Calculated properties

Q: What does r2SCAN+DMFT at 600 K, paramagnetic give for alpha-cobalt(II) metavanadate?
A: The maximum instantaneous local moment along a single axis (DMFT) is 2.86 Bohr magnetons, the max. long-lived local moment mz (DMFT, PM phase) is 2.82 Bohr magnetons and the paramagnetic bandgap Eg calculated with DMFT is 2.5 eV.

Task: estimate the PBEsol+DMFT at 600 K, paramagnetic result for Ba3FeSbO7 [I4mm].
Answer: maximum instantaneous local moment along a single axis (DMFT) 4.70 Bohr magnetons, max. long-lived local moment mz (DMFT, PM phase) 4.67 Bohr magnetons and paramagnetic bandgap Eg calculated with DMFT 0.0 eV